First-principles data

According to r2SCAN+rVV10, the (103) surface plane of Sr2Bi intermetallic (#139) (outermost layer Sr, subsurface Bi) has a vacuum work function of 2.06 eV.

According to r2SCAN with HSE06 band edges, interstitial Cu (Cu_i) in Cu10Te4S13 (#8) (in the growth limit that most favours this defect) has a formation energy at the VBM for charge state +1 of 0.20 eV, a formation energy at the VBM for charge state 0 of 1.19 eV and a formation energy at the VBM for charge state -1 of 2.25 eV.

At the r2SCAN with HSE06 band edges level, Al on Ge's site in LaGeBO5 (P31) (remark: further charges may be stable) shows a number of unpaired spins in charge state 0 of 1 and a number of unpaired spins in charge state -1 of 0.00.

At the r2SCAN level, the (103) surface plane of CaIr2Si2 (calcium iridium silicide) (#139) (outermost layer Ir, subsurface Si) shows a mean in-plane tensile surface stress of -0.3 N/m.